compound  symmetry  lab value  theory  result
cubic Cu3I4  P-43m  -  r2SCAN+rVV10  energy of formation -0.22 eV per atom
trigonal ZnS (zinc sulphide)  P3m1  ZnS (phase not stated): band gap 3.54 eV (300 K, direct)  GW (G₀W₀@r2SCAN)  theoretical band gap 3.65 eV
tetragonal AlGa4  P4/mmm  -  r²SCAN  nearest neighbours (Ga–Ga) 2.60 Å; nearest neighbours (Ga–Al) 2.72 Å
monoclinic AlInTe3  Cc  -  r2SCAN + SOC  valence spin splitting 14 meV; valence spin splitting coefficient α 0.34 eV Å; conduction spin splitting 17 meV